Simulation summary

formula & space group & case & experimental value & method & remark & result \\
\hline
CuPd2La2 & Immm & (100) surface, d_slab = 4.5 Å & - & hybrid DFT (HSE06) & doubtful: it includes the strain energy of another functional's geometry & surface formation energy 0.96 J m⁻² \\
Y5CuGa4 & P4/mmm & (101) surface, 6.8 Å film & - & HISS & doubtful: it includes the strain energy of another functional's geometry & surface formation energy 1.32 J m⁻² \\
TaCr3Ag2S8 & R-3m & - & - & DFT (r2SCAN) & - & density of states within about 0.4 eV of the Fermi energy 0.095 states/eV per atom; DOS spin polarization near EF 14.85 %; largest single-site spin moment (m_max) 3.007 Bohr magnetons \\
AuZr & P4/nmm & Pd_Au, site fraction 1/16 & - & DFT (r2SCAN) & - & a-axis lattice constant 3.533 angstrom; lattice constant c 6.359 angstrom; average distance from the impurity site to the 14 nearest atoms 3.117 angstrom; relative change in mean atomic volume -0.374 % \\
AgCl & R3m & (11-20) surface, d_slab = 8.4 Å & - & DFT (PBEsol) & doubtful: the cells may differ in a second way, such as a distortion that only some of them made, so their differences needn't come from the stated change & surface formation energy 0.07 J m⁻² \\
PdRb2O2 & Cmc21 & - & - & DFT (PBEsol) & - & polycrystalline transverse sound velocity 1.742 km/s; Debye temperature from elastic constants 223.0 K \\
Sr2P & Fd-3m & (001) surface, d_slab = 9.3 Å & - & SevenNet-l3i5 (machine-learned potential) & - & surface formation energy 0.36 J m⁻² \\
Bi2VSbO8 & I-4 & - & - & DFT (PBEsol) & - & static k value 41.8 \\
Sc2YN3 & Pmmn & - & - & r2SCAN+SOC & doubtful & me* 0.22 m₀ \\
RbCsH2Cl4 & I422 & - & - & PET-OMat-S (machine-learned potential) & - & mean atomic volume 30.0 Å³ per atom \\
Sc2Ir3Zn & P-3m1 & (11-20) surface, 13.3 Å film & - & DFT (r2SCAN) & - & surface formation energy 2.06 J m⁻² \\
ZnSe & P42/mnm & (100) surface, d_slab = 10.3 Å & ZnSe (F-43m): ionisation energy = 6.82 eV (vacuum-cleaved surface) & r2SCAN+D3(BJ) & - & ionization potential (IP) 6.04 eV \\